Simulation summary

originally adsorbate-free Si(100) with buckled dimer rows in p(2×2) order, with 8.5 Cl nm⁻² added by adsorption, 1.18 nm² cell / rev-vdW-DF2//r2SCAN+rVV10 (remark: a rebuilt layer, which a real surface needn't reach; r2SCAN+rVV10 missed its lab check on level shifts) / shift of the vacuum level from the unmodified surface, relative to the potential deep in the slab: 0.66 eV
hydroxyl-terminated monoclinic-phase HfO2(-111) carrying 2.3 singly coordinated and 2.3 bridging OH groups per nm², after 4.6 OH groups per nm² were each replaced by one F, 1.31 nm² cell / HSE06//r2SCAN+rVV10 / shift of the vacuum level from the unmodified surface, relative to the potential deep in the slab: 0.34 eV